Calculated properties

single Ca adatom on a free-standing pristine 1T-SnS2 monolayer by RPBE on r²SCAN+rVV10 geometries (remark: not checked against measurements) => barrier to pass through the sheet from its deepest site 2.55 eV
one W atom on free-standing pristine hexagonal bilayer SiO2 by rev-vdW-DF2 on r²SCAN+rVV10 geometries (remark: not checked against measurements; the top is a crossing of two electronic states; a lower site may be missing; assumes that the spin changes freely) => barrier to pass through the sheet from its deepest site 2.40 eV
single Mo atom on unsupported 1H-phase MoTe2 monolayer with one substitutional O at an upper-face Te site by r²SCAN+rVV10 (remark: not checked against measurements) => barrier to pass through the sheet from its deepest site 3.75 eV
single Re adatom on a free-standing pristine 1T-SnS2 monolayer by rev-vdW-DF2 on r²SCAN+rVV10 geometries (remark: not checked against measurements) => barrier to pass through the sheet from its deepest site 4.01 eV
one Rh atom on free-standing 1L 1H-MoS2 with a 21.8°-misoriented 5-7 tilt boundary with S-S bonds by rev-vdW-DF2 on r²SCAN+rVV10 geometries (remark: not checked against measurements; assumes that the spin changes freely; leaving the opening costs more) => barrier to pass through the sheet from its deepest site 1.76 eV
single W atom on unsupported 1H-phase MoS2 monolayer with one substitutional O at an upper-face S site by rev-vdW-DF2 on r²SCAN+rVV10 geometries (remark: not checked against measurements; the atom pulls one of the sheet's from its place; assumes that the spin changes freely; a lower state that displaces an atom of the sheet isn't counted) => barrier to pass through the sheet from its deepest site 3.58 eV
one molybdenum atom on an unsupported GaSe monolayer with one selenium vacancy on the upper side by rev-vdW-DF2 on r²SCAN+rVV10 geometries (remark: not checked against measurements; the top is a crossing of two electronic states; leaving the opening costs more) => barrier to pass through the sheet from its deepest site 4.01 eV
one iridium atom on an unsupported GaSe monolayer with one selenium vacancy on the upper side by RPBE on r²SCAN+rVV10 geometries (remark: not checked against measurements; assumes that the spin changes freely; leaving the opening costs more) => barrier to pass through the sheet from its deepest site 5.63 eV
single W atom on unsupported 1H-phase WS2 monolayer with one substitutional O at an upper-face S site by rev-vdW-DF2 on r²SCAN+rVV10 geometries (remark: not checked against measurements; assumes that the spin changes freely; a lower state that displaces an atom of the sheet isn't counted) => barrier to pass through the sheet from its deepest site 3.81 eV
one manganese atom on an unsupported GaS monolayer with one sulfur vacancy on the upper side by RPBE on r²SCAN+rVV10 geometries (remark: not checked against measurements; leaving the opening costs more) => barrier to pass through the sheet from its deepest site 2.66 eV
single Ru atom on unsupported 1H-phase WSe2 monolayer with one substitutional O at an upper-face Se site by RPBE on r²SCAN+rVV10 geometries (remark: not checked against measurements; assumes that the spin changes freely; a lower state that displaces an atom of the sheet isn't counted) => barrier to pass through the sheet from its deepest site 1.96 eV
single Ti atom on freestanding pristine monolayer GaS by r²SCAN+rVV10 (remark: not checked against measurements; the highest hop lies on one face, not in the crossing; a lower state that displaces an atom of the sheet isn't counted) => barrier to pass through the sheet from its deepest site 0.82 eV